Calculated properties

[GGA-PBEsol] MoAl4 (space group Immm), on the lattice of MoGa4: mean nearest-neighbor separation = 2.428 Å, mean bond length between the Al site and its 7 nearest neighbours = 2.591 Å